DFT results

r2SCAN meta-GGA predicts that a V_O–H pair near the HfO2/GaN(0001) heterointerface (0.8 Å into amorphous HfO2 from interface 1 (Ga face, (0001), of GaN)) (remark: one site in one model; the passivant doesn't stay bonded at the defect; includes a wider rearrangement of the stack; the same calculation in HSE06 missed its lab check) has an ε(+3/+1) − E_VBM, GaN of 0.83 eV.